Ti2K2S5 (C2/c, #15)
functional: r2SCANh
V/N: 24 Å³/atom